Calculations on single-layer GeS with the SnS-type structure (+2% in-plane biaxial strain, coherent polarization reversal, lattice parameters held fixed) with r²SCAN+rVV10 (remark: not checked against measurements) yield a switching barrier of 638.73 meV per 4-atom cell. With DFT-r2SCAN, we obtain for single-layer GeSe with the SnS-type structure (at +4% strain along the armchair axis with the other axis held, uniform polarization reversal at fixed lattice) (remark: not checked against measurements) a switching barrier of 640.30 meV per 4-atom cell.